Q: What does PBEsol ΔSCF on r²SCAN+rVV10 geometries give for a Hf atom (in C9H17HfN2O3; bonded to 2 N and 5 C, and to 2 O of the surface) of the adsorbed product of the step O-Hf(C5H5)(NMe2)2* + O3 → O-Hf(C5H5)(NMe2)(NMeCH2-OOOH)* (earlier: HfCp(NMe2)3 binds at O-H and loses NMe2 as HNMe2) on hydroxylated monoclinic HfO2(-111), with 2.3 terminal OH and 2.3 bridging OH per nm² (coverage 0.76 per nm²) (remark: not checked against measurements; the product may have lower forms; less sure for a transition metal in a compound)?
A: The ΔEB(Hf 4f7/2) vs. gas-phase CpHf[N(CH3)2]3 (Hf bonded to 3 N and 5 C) is 0.72 eV.